First-principles data

## BaSrPt in F-43m, Al substituting for Pt, 1 in 8
PBEsol results
remark: doubtful: the moment doesn't fit the electron count, so bands are partly filled on this k-mesh
total spin moment per cell: 1.745 μ_B
maximum site-projected spin moment: 0.193 μ_B

## hexagonal Ta3S4 in #176, (0001) surface, 8.3 Å thick film
HSE06 results
calculated bandgap energy: 0.00 eV

## monoclinic ScIn2Al2N5 in #8
HSE06 results
calculated bandgap energy: 2.71 eV

## orthorhombic Sc5Sb4Se in #71, neutral Sb-on-Sc antisite (site 2 of 3), 30-atom cell, chemical potentials of the pure elements
PET-MAD-S 1.6 (machine-learned potential) results
formation energy E_f: 3.61 eV

## tetragonal AgAlSiTe4 in #82
DSH results
calculated maximum bandgap in the neighbourhood of the Fermi energy: 2.041 eV
calculated energy separation between the highest filled and lowest empty states: 2.041 eV

## CsLiMgS2 in I-4m2, neutral Cs vacancy, 25-atom cell, from the pure elements
HSE06 results
remark: doubtful: it includes the strain energy of another functional's geometry
formation energy E_f: 4.08 eV

## tetragonal Ru2Al3 in #139, Mo on the Al site (next to 6 Al and 8 Ru), substituted fraction x = 1/15
r2SCAN results
mean density of states in a window of roughly ±0.4 eV centred on E_F: 0.222 states/eV per atom

## hexagonal Nb3V2N5 in #187, neutral N vacancy (next to 3 Nb and 3 V), 40-atom simulation cell
PBEsol results
mean density of states in a window of roughly ±0.4 eV centred on E_F: 0.323 states/eV per atom

## tetragonal Mn2Pd7Sn3 in #139, neutral Pd vacancy (next to 8 Pd and 6 Sn), 24-atom simulation cell
PBEsol+DMFT results
maximum PM-phase persistent d-shell moment: 3.970 μ_B
highest instantaneous on-site magnetic moment of the d electrons: 4.050 μ_B

## Si2C in P2/m, (010) surface, 7.7 Å film
PBEsol results
mean density of states in a window of roughly ±0.2 eV centred on E_F: 0.262 states/eV per atom

## tetragonal Nb2Ir2In in #127, (100) surface, 11.5 Å thick film
PBEsol results
WF: 4.28 eV

## monoclinic PdNi in #12, (001) surface, 17.3 Å thick film
MEAM (force field) results
γ_surf: 1.78 J/m^2

## trigonal FrAsTeO6 in #149, neutral Li interstitial defect, 27-atom cell, chemical potentials of the pure elements
r2SCAN results
remark: doubtful: the cell's symmetry or starting geometry may have kept it from a lower structure
formation energy E_f: 1.06 eV

## rhombohedral Sc4PdNi2Zn in #166, Mn on the Sc site (next to 4 Ni, 1 Pd and 3 Zn), substituted fraction x = 1/16
r2SCAN+rVV10 results
mean density of states in a window of roughly ±0.4 eV centred on E_F: 0.649 states/eV per atom
near-E_F spin polarization: -0.30 %
total spin moment per cell: 4.587 μ_B
maximum site-projected spin moment: 4.154 μ_B

## tetragonal MnNiCu2 in #119
r2SCAN+rVV10 results
magnetization M: 1.09 Bohr magnetons per atom

## orthorhombic Al4NP2As in #25, In on the Al site (site 2 of 4), substituted fraction x = 1/16
BLYP+D3 results
calculated maximum bandgap in the neighbourhood of the Fermi energy: 0.879 eV
calculated energy separation between the highest filled and lowest empty states: 0.879 eV

## tetragonal NbV2Mo in #123
PBEsol results
elastic modulus C13: 152.2 GPa
elastic modulus C33: 303.0 GPa
elastic modulus C44: 11.65 GPa
Poisson's ratio (Voigt–Reuss–Hill average): 0.438
v_L (polycrystal): 5.447 km s⁻¹
transverse acoustic velocity v_T in polycrystalline form: 1.812 km s⁻¹

## Nb2RuCo3 in P63/mmc, (10-10) surface, 8.2 Å film
PBEsol results
magnetization M: 0.00 Bohr magnetons per atom

## Ta3B4 in Immm, Mo substituting for Ta (12-fold site), 1 in 15
r2SCAN results
cell length a: 3.131 angstrom
length of lattice vector b: 3.283 angstrom
lattice constant c: 13.99 angstrom
average distance from the dopant site to its 12 nearest neighbors: 2.453 angstrom
per-atom volume change ΔV/V_0: -0.339 %

## CaMgPd, (100) film, about 14 Å thick, with Sn for the outermost Mg
PBEsol results
remark: doubtful
mean density of states in a window of roughly ±0.2 eV centred on E_F: 0.467 states/eV per atom

## NbCo in Pnma
r2SCAN results
V/N: 14.1 Å3/atom

## monoclinic Ni4ZnO5 in #12, (100) surface, 4.3 Å thick film
HSE06 results
remark: not the ground state; doubtful
calculated bandgap energy: 1.41 eV

## orthorhombic Cd3ZnSeTe3 in #25, Sb on the Cd site (next to 1 Se and 3 Te), substituted fraction x = 1/12
PBEsol results
ΔE_sub: 2.27 eV

## hexagonal YH3O3 in #176, (0001) surface, 3.5 Å thick film
HSE06 results
calculated lowest direct band-gap energy E_dir: 6.048 eV